DFT results

TiVO4 (No. 119) by PBE (remark: doubtful: the average over energy may be far from the value at the Fermi level itself, and can even change the other way) → N(E) within ~0.2 eV of EF 0.549 states/eV per atom, spin polarization P close to the Fermi level 95.45 %
HfTa3C4 (No. 221), under an applied pressure of 5 GPa by PBE (remark: without LO-TO splitting) → ω_max(Γ) 672 cm^-1
Ta2NbCrN4 (P3m1), +2.4% biaxial strain in the (0001) plane by PBE (remark: doubtful) → out-of-plane strain ε⊥ for the (0001) orientation -2.563 %
HfNb5N6 (No. 187), with the lattice vectors of HfZr5N6 by optB88-vdW → N(E) within ~0.4 eV of EF 0.350 states/eV per atom